Within r2SCAN meta-GGA, an Ag dopant on a Cu site (AgCu) in Pt4Cu2Al9 (P-1, triclinic) (1 out of 4) is found to have an energy of substitution of 0.66 eV.

Within r2SCAN meta-GGA, Sb substituting for Ge in MgYGe (I4/mmm) (1 in 10) is found to have an energy of substitution of -0.53 eV.

Within GGA-PBEsol, a W dopant on an Au site (WAu) in L12-ordered Au3Cu (1 out of 24) is found to have an energy of substitution of 2.05 eV.

Zn substituting for Co in Mg2CrCo3S8 (R-3m) (1 in 6) was studied in MACE-MPA-0 (machine-learned potential) (remark: not the ground state), where its energy of substitution equals 0.10 eV.

Within rev-vdW-DF2, a Sb dopant on a Ge site (SbGe) in CaGe2P2 (R-3m, rhombohedral) (1 out of 14) (remark: doubtful: it includes the strain energy of another functional's geometry) is found to have an energy of substitution of 0.90 eV.

Within AM05, Ba substituting for Th in Th2Al2C3 (Pnnm) (1 in 8) (remark: doubtful: it includes the strain energy of another functional's geometry) is found to have an energy of substitution of 3.59 eV.

Within optB86b-vdW, Mo substituting for Ti (site 2 of 3) in Ti3WAl2C2 (P3m1) (1 in 12) (remark: doubtful: it includes the strain energy of another functional's geometry) is found to have an energy of substitution of 0.84 eV.

Within vdW-DF3-opt2, Pb substituting for Bi in Y4GeBiSe2 (P2/m) (1 in 4) (remark: doubtful: it includes the strain energy of another functional's geometry) is found to have an energy of substitution of 0.83 eV.

Within r2SCAN meta-GGA, an In dopant on an Al site (InAl) (site 2 of 3) in La2Au3AgAl4 (C222, orthorhombic) (1 out of 12) is found to have an energy of substitution of 0.41 eV.

A La dopant on a Ca site (LaCa) (8-fold site) in Ca3RhZn3 (P-1, triclinic) (1 out of 12) was studied in HSE06 hybrid DFT, where its energy of substitution equals -0.54 eV.

Within AM05, an Al dopant on a Si site (AlSi) (next to 3 Ge and 1 Si) in SiGe (Cm, monoclinic) (1 out of 18) (remark: doubtful: it includes the strain energy of another functional's geometry) is found to have an energy of substitution of 0.69 eV.

Within DFT-LDA, a Sb dopant on a Se site (SbSe) (site 4 of 4) in W3MoSe8 (P-6m2, hexagonal) (1 out of 24) (remark: doubtful: it includes the strain energy of another functional's geometry) is found to have an energy of substitution of 2.26 eV.

An In dopant on a Ga site (InGa) in Y4PdAg2Ga (R-3m, rhombohedral) (1 out of 4) was studied in GGA-PBEsol, where its energy of substitution equals 0.17 eV.

A Si dopant on an O site (SiO) (next to 1 Mg and 3 Nb) in Mg3Nb6O11 (P-3m1, trigonal) (1 out of 22) was studied in r2SCAN meta-GGA, where its energy of substitution equals 8.21 eV.

Within r2SCAN meta-GGA, Ba substituting for Rb in RbAuTe (P63/mmc) (1 in 8) (remark: doubtful) is found to have an energy of substitution of -0.81 eV.

Mn substituting for Ti in L12 TiPd3 (Pm-3m) (1 in 8) was studied in r2SCAN meta-GGA, where its energy of substitution equals 0.41 eV.

A Cr dopant on a Mn site (CrMn) in MnWO4 (P-1, triclinic) (1 out of 6) was studied in r2SCAN meta-GGA, where its energy of substitution equals -0.79 eV.

A Cl dopant on a Te site (ClTe) in Zr6CuTe2 (P31m, trigonal) (1 out of 12) was studied in r2SCAN meta-GGA, where its energy of substitution equals 1.48 eV.

Within GGA-PBEsol, Tl substituting for Ga in InGaAs2 (R-3m) (1 in 7) is found to have an energy of substitution of 0.60 eV.

Within DFT-LDA, a Te dopant on an As site (TeAs) (site 1 of 2) in Ga2Al2PAs3 (Fmm2, orthorhombic) (1 out of 12) (remark: doubtful: it includes the strain energy of another functional's geometry) is found to have an energy of substitution of 1.01 eV.

A Ta dopant on a Sc site (TaSc) (next to 2 C and 1 N) in Sc4CNSe2 (P2/m, monoclinic) (1 out of 16) was studied in r2SCAN meta-GGA, where its energy of substitution equals 1.72 eV.

Within DFT-LDA, an Ir dopant on a Ru site (IrRu) in TaRuRh2 (P4/mmm, tetragonal) (1 out of 8) (remark: doubtful: it includes the strain energy of another functional's geometry) is found to have an energy of substitution of -0.75 eV.

Re substituting for W in WTi3C4 (I4/mmm) (1 in 4) was studied in TM (remark: doubtful: it includes the strain energy of another functional's geometry), where its energy of substitution equals 0.98 eV.

A Sn dopant on a Ga site (SnGa) (9-fold site) in Gd4PdGa12 (Im-3m, cubic) (1 out of 24) was studied in BEEF-vdW (remark: doubtful: it includes the strain energy of another functional's geometry), where its energy of substitution equals 0.29 eV.